bcc Mo(110)/O/bcc Mo(110) junction with 21.4 O atoms per nm², layers listed bottom to top, close-packed directions aligned / r2SCAN (remark: an idealized interface; a lower structure may exist) / q_Bader(O), interlayer average: -1.14 e / minimum O-Mo distance: 2.00 Å
Re3As7 in No. 229, r2SCAN-relaxed structure / LAK / ρ₀λ product (constant mean free path approximation): 42.2 ×10⁻¹⁶ Ω m²
Al4Ca in No. 139, 0.2 at% Al above stoichiometry / r2SCAN + dilute-defect thermodynamics (remark: this method missed its lab check on diffusion in compounds; a lower path may exist) / c-axis effective activation energy for diffusion mediated by Ca interstitials at 300 °C, E_f + E_m: 6.05 eV
gas-phase reaction Rh(acac)3 → Rh(acac)2(CH3) + CH3C(O)CHCO, acac: acetylacetonate / ωB97M(2)//PBE0-D3(BJ) (remark: not checked against measurements) / reaction enthalpy at 298 K: 205.2 kJ/mol
C2H6 adsorbed on α-cristobalite SiO2(101) with 2.4 OSiMe3 and 2.4 OH per nm², coverage 0.61 per nm², intact / HSE06-D3//r2SCAN+rVV10 (remark: not checked against measurements; one of several forms of this termination) / adsorption energy (negative if bound): -0.32 eV
the gas-phase dissociative electron attachment e⁻ + LaCl2I → LaCl2⁻ + I / PBE0-D3(BJ)//ωB97X-D3(BJ) (remark: not checked against measurements; includes a large, rough spin-orbit shift) / thermochemical threshold at 0 K: 2.72 eV
2H-MoSe2 (P63/mmc) with Ta on 3.12% of the Mo sites (5.0×10²⁰ cm⁻³), bulk layered crystal, periodic array of neutral dopants, at the undoped r2SCAN+rVV10 lattice / r2SCAN+rVV10 (remark: not checked against measurements; rough, as the carriers share unlike valleys) / average linear lattice strain if the cell were allowed to relax: -0.029 % / relative change in lattice parameter c on relaxing the cell: -0.592 % / lattice strain perpendicular to the c axis upon cell relaxation: 0.252 % / (Δa/a)/N_dopant: -0.58 Å3 / calculated energy gap change attributable purely to doping-induced lattice strain: -0.034 eV
gas-phase reaction Te(OtBu)2 → Te(OH)(OtBu) + Me2C=CH2 / PBE0-D3(BJ) (remark: not checked against measurements) / ΔH^‡(298 K), single step: 208.0 kJ/mol / single-step entropy of the transition state relative to the reactants at 298 K and 1 bar: 21 J/(mol K)
amorphous AlOF, reaction Al* + F* + H(Me2amd)(g) → Al(Me2amd)* + HF(g) (Me2amd = N,N'-dimethylacetamidinate) at a top Al atom (originally bonded to 4 F and 2 O), in a rebuilt form of the surface, 1.39 nm² cell / HSE06-D3(BJ)//r2SCAN+rVV10 (remark: not checked against measurements; one site of one small amorphous model) / ΔE_rxn for the ligand-uptake step: -0.45 eV
amorphous InGaZnO4, In atom (with a share of the trapped electrons; neighbours O at 2.08, 2.19, 2.27 and 2.47 Å; nearest metal In at 2.82 Å; 1.87 Å from the defect) at an O vacancy (charge 0; the missing O was bonded to 3 In and 1 Ga; nearest metals In at 1.9 Å, In at 2.0 Å, In at 2.5 Å, Ga at 2.5 Å and Ga at 2.9 Å) / r2SCAN (remark: such values missed their lab check, which had only other elements; a learned potential made the glass) / indium-115 quadrupolar coupling C_Q: -310 MHz / η (EFG): 0.53
H solute at the (11-23)[1-100] symmetrical tilt grain boundary in hcp Ru, 1 solute atom per 0.83 nm² / r2SCAN (remark: only its sign was checked against measurements; the host has moments that may be an artifact) / change in Griffith work of interfacial separation per solute atom (Rice-Wang, negative if embrittling), solute kept at the site where cleavage finds it: -0.78 eV / ΔW_sep per unit area, no solute redistribution after cleavage: -0.15 J/m^2
Cl substituting for W at the (112)[1-10] symmetric tilt grain boundary in C11b WSi2, most stable site, one solute atom per 0.82 nm² / r2SCAN / d_min(Cl-Si) at the Cl solute: 2.42 Å / d_min(Cl-W) at the Cl solute: 2.56 Å / Voronoi volume V_V of solute Cl: 17.2 Å3